compound & method & shortest nearest-neighbor distance across the interface [Å] & interface dipole [eV] \\
\hline
hexagonal NiAs(10-10) grown on cubic In2O3(110) & r²SCAN+rVV10 & 1.84 & 0.99 \\
orthorhombic Ag3Sn(001) grown on cubic LaP(100) & r²SCAN+rVV10 & 2.53 & 0.91 \\